Calculated properties

With r2SCAN+rVV10, we obtain for cubic VN(100) with a tetragonal LaOCl(001) overlayer (remark: this method missed its lab check) an out-of-plane static dielectric constant of the film of 10.5.
Calculations on P63mc BeO(10-10) on Fm-3m TiN(100) with r2SCAN+rVV10 (remark: this method missed its lab check) yield an out-of-plane static dielectric constant of the film of 6.71.
With r2SCAN+rVV10, we obtain for hexagonal WC(10-10) with a t-HfO2(001) overlayer (remark: this method missed its lab check) an out-of-plane static dielectric constant of the film of 16.4.
With r2SCAN+rVV10, we obtain for body-centered cubic Nb(110) with a trigonal GeO2(10-10) overlayer (remark: this method missed its lab check) an out-of-plane static dielectric constant of the film of 6.42.